| compound | method | Ru-I distance (new bond in the first product) [Å] | Ru-I Mayer bond order (new bond in the first product) | Hirshfeld charge on the Ru in the first product [e] | H-F distance (new bond in the second product) [Å] | H-F Mayer bond order (new bond in the second product) |
|---|---|---|---|---|---|---|
| protonolysis reaction RuOF3I(g) + HI(g) → RuOF2I2(g) + HF(g) | ωB97X-D3(BJ) | 2.55 | 1.11 | 0.70 | 0.93 | 0.97 |